Simulation summary

formula; symmetry; system; method; result
MgZr₂Pt(110) surface; P4mm; 9.4 Å thick film; mBEEF; mean density of states in a window of roughly ±0.2 eV centred on EF 0.807 states/eV per atom
La₂BiTe(101) surface; I4₁/amd; 11.6 Å thick film; r2SCAN; mean density of states in a window of roughly ±0.2 eV centred on EF 0.438 states/eV per atom
Sr₃ZnIn(001) surface; Cmcm; 8.5 Å thick film; HSE06; mean density of states in a window of roughly ±0.2 eV centred on EF 0.627 states/eV per atom
PdAuSnBi; P3m1; -; PBEsol; "mean density of states in a window of roughly ±0.2 eV centred on EF 0.416 states/eV per atom; avg. Fermi velocity vF 9.109 10⁵ m/s"
B2 OsAl(110) surface; -; 8.5 Å thick film; r²SCAN+rVV10; mean density of states in a window of roughly ±0.2 eV centred on EF 0.822 states/eV per atom
Rh₂CuAl₈(010) surface; C2/m; 13.6 Å thick film; r²SCAN+SOC; mean density of states in a window of roughly ±0.2 eV centred on EF 0.260 states/eV per atom
Ag₅SnSe₆(010) surface; C2/m; 11.6 Å thick film; LDA; mean density of states in a window of roughly ±0.2 eV centred on EF 0.484 states/eV per atom
YAl; -; (001) film, about 11 Å thick, with In for the outermost Al; LDA; mean density of states in a window of roughly ±0.2 eV centred on EF 0.881 states/eV per atom
TiNi₃Zn₂(101̄0) surface; P3̄m1; 3.5 Å thick film; r2SCAN; mean density of states in a window of roughly ±0.2 eV centred on EF 0.501 states/eV per atom
Fe3Al2; Fdd2; -; PBEsol; "mean density of states in a window of roughly ±0.2 eV centred on EF 0.776 states/eV per atom; spin polarization P close to the Fermi level -36.68 %; largest local spin magnetic moment μ_spin 2.085 μ_B"
Pt₂AgZn₂(100) surface; P4/mbm; 7.3 Å thick film; PBEsol; mean density of states in a window of roughly ±0.2 eV centred on EF 0.302 states/eV per atom
ZrCu₂Zn(110) surface; Fm3̄m; 10.8 Å thick film; HSE06; mean density of states in a window of roughly ±0.2 eV centred on EF 0.309 states/eV per atom